Relaxed structures from a DFT study of SiH2I2 adsorbed on hydroxylated β-Ga2O3(010), with 5.8 terminal OH and 5.8 bridging OH per nm²

They can include metastable forms and reference structures, such as a clean host or a free molecule. Learned potentials proposed many of the starting structures, and made any amorphous part.

A slab (Ga48H34I2O88Si), relaxed in r2SCAN+rVV10 with the first 64 atoms held:
173
Lattice="11.595 0 0 -2.9132 11.8541 0 0 0 33" pbc="T T F"
H 0.086 2.013 5
H 5.877 2.017 5.003
H 3.481 5.823 5.08
H 9.279 5.826 5.08
H 0.776 6.104 5.14
H 6.575 6.106 5.142
H 3.143 9.469 5.338
H 8.938 9.467 5.337
O 2.661 6.245 5.365
O 8.458 6.245 5.366
O -0.102 5.953 5.536
O 5.697 5.956 5.538
O 2.764 10.25 5.752
O 8.56 10.249 5.751
O -0.211 1.915 5.909
O 5.583 1.913 5.912
H -0.789 7.461 6.334
H 5.008 7.463 6.335
H 4.661 0.448 6.402
H 10.461 0.448 6.402
H -1.98 11.414 6.382
H 3.818 11.414 6.382
H 4.384 3.201 6.571
H 10.173 3.206 6.567
Ga 0.117 4.928 7.009
Ga 5.914 4.929 7.009
Ga 2.827 6.977 6.999
Ga 8.624 6.977 7
O 1.466 0.061 7.066
O 7.263 0.061 7.067
O -1.32 7.886 7.054
O 4.476 7.888 7.054
O 1.3 11.826 7.138
O 7.098 11.827 7.137
O 1.547 3.789 7.156
O 7.344 3.789 7.156
O 4.306 3.982 7.152
O 10.102 3.982 7.155
O 1.374 8.075 7.207
O 7.172 8.075 7.207
Ga 1.709 9.922 7.244
Ga 7.506 9.922 7.244
Ga 1.116 1.959 7.26
Ga 6.912 1.959 7.261
Ga 2.921 4.041 8.534
Ga 8.717 4.042 8.535
Ga 4.236 1.048 8.644
Ga 10.034 1.049 8.644
O 2.686 2.036 8.598
O 8.483 2.036 8.598
O 0.06 5.902 8.586
O 5.857 5.903 8.587
O 2.857 5.961 8.554
O 8.654 5.961 8.554
Ga -0.029 7.827 8.558
Ga 5.768 7.827 8.558
O 0.17 9.835 8.603
O 5.967 9.835 8.604
Ga -1.381 10.825 8.586
Ga 4.416 10.825 8.587
O 2.834 9.941 8.747
O 8.632 9.941 8.747
O 0.025 1.931 8.768
O 5.823 1.93 8.769
O -1.29 7.883 10.038
O 4.509 7.886 10.036
O 7.341 3.845 10.14
O 1.538 3.851 10.136
O 4.149 3.979 10.052
O 9.945 3.984 10.068
Ga -0.039 4.85 10.087
Ga 5.766 4.838 10.082
Ga 2.899 7.017 10.053
Ga 8.701 7.003 10.065
O 1.328 8.021 10.14
O 7.129 8.006 10.132
O 10.069 0.043 10.182
O 4.269 0.057 10.193
Ga 1.323 1.877 10.218
Ga 7.129 1.876 10.214
Ga 1.54 10.001 10.212
Ga 7.346 9.986 10.205
O -1.404 11.822 10.156
O 4.398 11.818 10.152
Ga 8.791 4.043 11.611
Ga 2.977 4.059 11.566
O 0.039 5.907 11.598
O 5.831 5.885 11.597
O 2.804 5.97 11.561
O 8.606 5.955 11.573
Ga -0.124 7.832 11.564
Ga 5.685 7.801 11.556
O 0.091 9.82 11.65
O 5.901 9.791 11.641
Ga 10.152 1.048 11.722
Ga 4.348 1.074 11.732
O 0.162 1.926 11.742
O 5.967 1.924 11.744
O 2.77 2.069 11.665
O 8.582 2.055 11.654
O 8.512 9.939 11.72
O 2.7 9.959 11.734
Ga -1.479 10.823 11.715
Ga 4.328 10.793 11.693
O 4.251 4.016 13.03
O -1.413 7.857 13.006
O 4.376 7.871 12.985
O 10.009 4.054 13.103
Ga 0.014 4.917 13.143
Ga 5.847 4.888 13.142
Ga 8.609 6.941 13.108
Ga 2.784 6.992 13.075
O 7.041 7.915 13.142
Ga 1.421 1.929 13.245
Ga 7.231 1.892 13.221
O 1.589 3.933 13.181
O 7.396 3.901 13.196
O 1.244 7.994 13.16
Ga 7.269 9.914 13.22
Ga 1.469 9.984 13.247
O 4.405 11.822 13.227
O 4.3 0.053 13.276
O 7.213 11.849 13.254
O -1.422 11.851 13.27
Ga 3.134 4.035 14.54
Ga -0.321 7.904 14.524
Ga 5.46 7.857 14.504
O 8.616 2.104 14.56
O 2.799 2.175 14.622
O 2.763 5.939 14.589
O 0.058 6.034 14.65
O 0.083 9.743 14.602
O 5.913 9.676 14.595
O 8.641 9.828 14.601
Ga 10.089 1.086 14.72
O 5.883 1.909 14.692
O 0.077 2.017 14.651
Ga 8.878 4 14.704
O 8.622 5.931 14.664
O 5.806 5.976 14.664
O 2.849 9.965 14.67
Ga 4.236 1.063 14.809
Ga -1.384 10.815 14.799
Ga 4.495 10.829 14.778
H -0.107 2.855 15.151
H 8.743 9.04 15.173
H 3.212 6.424 15.322
H 2.881 9.196 15.273
H -0.396 5.499 15.354
H 5.293 5.495 15.374
H 9.039 6.449 15.393
H 6.212 2.426 15.461
O 10.47 4.048 15.797
O 4.14 7.843 15.841
O -1.634 7.848 15.883
O 4.135 4.406 16.042
O 3.984 0.239 16.391
O 10.286 0.353 16.43
O -1.803 11.513 16.432
O 4.868 11.608 16.373
H 7.442 0.65 16.493
H 4.526 3.71 16.577
H 8.315 11.804 16.563
H 1.711 0.364 16.697
H 10.233 3.927 16.724
H 6.545 11.704 16.665
H 4.41 7.861 16.763
H -1.318 8.103 16.756
I 7.377 3.769 17.136
Si 1.445 11.466 17.812
I 1.325 8.971 17.87
H 2.821 11.77 18.251
H 3.354 0.019 18.819

A slab (Ga48H32O88), relaxed in r2SCAN+rVV10 with the first 64 atoms held:
168
Lattice="11.595 0 0 -2.9132 11.8541 0 0 0 29" pbc="T T F"
H 0.086 2.013 5
H 5.877 2.017 5.003
H 3.481 5.823 5.08
H 9.279 5.826 5.08
H 0.776 6.104 5.14
H 6.575 6.106 5.142
H 3.143 9.469 5.338
H 8.938 9.467 5.337
O 2.661 6.245 5.365
O 8.458 6.245 5.366
O -0.102 5.953 5.536
O 5.697 5.956 5.538
O 2.764 10.25 5.752
O 8.56 10.249 5.751
O -0.211 1.915 5.909
O 5.583 1.913 5.912
H -0.789 7.461 6.334
H 5.008 7.463 6.335
H 4.661 0.448 6.402
H 10.461 0.448 6.402
H -1.98 11.414 6.382
H 3.818 11.414 6.382
H 4.384 3.201 6.571
H 10.173 3.206 6.567
Ga 0.117 4.928 7.009
Ga 5.914 4.929 7.009
Ga 2.827 6.977 6.999
Ga 8.624 6.977 7
O 1.466 0.061 7.066
O 7.263 0.061 7.067
O -1.32 7.886 7.054
O 4.476 7.888 7.054
O 1.3 11.826 7.138
O 7.098 11.827 7.137
O 1.547 3.789 7.156
O 7.344 3.789 7.156
O 4.306 3.982 7.152
O 10.102 3.982 7.155
O 1.374 8.075 7.207
O 7.172 8.075 7.207
Ga 1.709 9.922 7.244
Ga 7.506 9.922 7.244
Ga 1.116 1.959 7.26
Ga 6.912 1.959 7.261
Ga 2.921 4.041 8.534
Ga 8.717 4.042 8.535
Ga 4.236 1.048 8.644
Ga 10.034 1.049 8.644
O 2.686 2.036 8.598
O 8.483 2.036 8.598
O 0.06 5.902 8.586
O 5.857 5.903 8.587
O 2.857 5.961 8.554
O 8.654 5.961 8.554
Ga -0.029 7.827 8.558
Ga 5.768 7.827 8.558
O 0.17 9.835 8.603
O 5.967 9.835 8.604
Ga -1.381 10.825 8.586
Ga 4.416 10.825 8.587
O 2.834 9.941 8.747
O 8.632 9.941 8.747
O 0.025 1.931 8.768
O 5.823 1.93 8.769
O 4.152 3.981 10.045
O 9.946 3.963 10.043
O -1.296 7.879 10.033
O 4.509 7.892 10.036
O 1.539 3.84 10.121
O 7.329 3.839 10.141
Ga -0.037 4.824 10.057
Ga 5.759 4.847 10.074
Ga 2.901 7.017 10.059
Ga 8.696 7 10.07
O 1.327 8.016 10.124
O 7.14 8.023 10.149
O 4.279 0.046 10.183
O 10.064 0.054 10.193
Ga 1.328 1.854 10.221
Ga 7.119 1.865 10.227
Ga 1.542 9.994 10.207
Ga 7.363 10.002 10.228
O -1.397 11.803 10.183
O 4.388 11.815 10.158
Ga 2.968 4.051 11.547
O 0.032 5.894 11.548
Ga -0.118 7.813 11.544
Ga 8.779 4.013 11.551
O 5.857 5.929 11.565
O 8.588 5.927 11.572
O 2.835 5.971 11.57
Ga 5.679 7.85 11.561
Ga 10.139 1.048 11.748
Ga 4.337 1.059 11.726
O 0.162 1.91 11.749
O 8.564 2.05 11.673
O 2.771 2.07 11.65
O 0.085 9.799 11.657
O 5.903 9.806 11.658
O 2.716 9.911 11.73
Ga 4.325 10.793 11.698
O 5.953 1.923 11.757
O 8.516 9.986 11.754
Ga -1.463 10.851 11.799
O 4.29 4.038 12.982
O 10.062 4.011 13.012
O -1.42 7.773 12.981
O 4.401 7.866 13.026
O 1.612 3.969 13.122
Ga 0.048 4.92 13.084
Ga 5.874 4.916 13.078
Ga 8.58 6.925 13.105
Ga 2.816 6.971 13.108
O 1.242 7.904 13.105
O 4.291 0.003 13.221
O 7.386 3.873 13.195
O 7.072 7.967 13.193
Ga 1.443 9.928 13.206
O 4.36 11.814 13.248
O 10.071 0.036 13.298
Ga 1.393 1.933 13.256
Ga 7.139 1.871 13.284
Ga 7.35 9.972 13.306
O 1.529 0.017 13.358
Ga 8.951 3.966 14.506
Ga 3.207 4.06 14.488
Ga -0.35 7.828 14.494
Ga 5.517 7.867 14.532
O 2.753 2.282 14.576
O 8.607 5.854 14.645
O 5.897 5.97 14.601
O 0.112 9.591 14.585
O 5.899 9.705 14.638
O 8.802 9.942 14.59
O 0.006 2.009 14.658
O 8.523 2.138 14.651
O 2.848 5.933 14.677
O 0.064 5.95 14.652
O 2.794 9.854 14.709
Ga 4.041 0.971 14.799
Ga 10.009 1.049 14.833
O 5.738 1.822 14.785
Ga 4.431 10.798 14.784
Ga -1.096 10.95 15.022
H 5.593 2.677 15.249
H -0.078 2.806 15.212
H 8.793 9.178 15.19
H 5.453 5.47 15.328
H -0.429 5.47 15.358
H 3.395 6.438 15.351
H 9.065 6.357 15.366
H 2.22 10.066 15.465
O 4.563 4.066 15.833
O 10.242 4.059 15.89
O -1.628 7.699 15.884
O 4.461 7.53 16.032
O 0.295 11.801 15.98
H 7.029 0.651 16.313
O 4.528 11.635 16.382
O 10.156 0.322 16.483
H 4.092 8.31 16.453
H 4.267 4.018 16.745
H -1.384 8.04 16.747
H 8.579 11.514 16.72
H 6.368 11.822 16.733
H 9.963 3.776 16.765
O -2.056 11.152 16.771
H -1.473 11.793 17.203
